Computed values

compound	symmetry	functional	G_VRH [GPa]	Hill-averaged Young's modulus [GPa]	ω_max(Γ) of the simulation cell [cm-1]	ΔH_mix relative to HfMoSi (P-62m) and VMoSi (P-62m) [meV/atom]	Poisson's ratio (Voigt–Reuss–Hill average)	longitudinal wave speed cL in a polycrystal [km/s]
Hf2VMo3Si3	Amm2	MACE-MPA-0 (machine-learned potential)	98.53	255.9	429.5	19.80	0.299	6.109